crystal, symmetry, case, method, remark, result
cubic Zn4SeS3, P-43m, "Sn at the Zn position (SnZn), an ordered alloy", HSE, a charge may not be stable, emission FWHM at 300 K for hole capture in charge state 0 0.44 eV
monoclinic scandium aluminum nitride (ScAl7N8), Cm, "B at the Sc position (BSc), an ordered alloy", HSE, -, PL band width W(300 K) for electron capture by the +1 state 0.75 eV
cubic magnesium zinc selenide (MgZn7Se8), F-43m, "Ge at the Mg position (GeMg), an ordered alloy", HSE, -, PL band width W(300 K) for electron capture by the +2 state 0.41 eV
rhombohedral BaTiO3, R3m, interstitial Ru, HSE, a lower state may be missing; this method missed its lab check on levels, emission FWHM at 300 K for hole capture in charge state +2 0.68 eV
magnesium aluminate spinel, -, Pd at the Mg position (PdMg), DD-RSH-CAM, -, emission FWHM at 300 K for hole capture in charge state -1 0.76 eV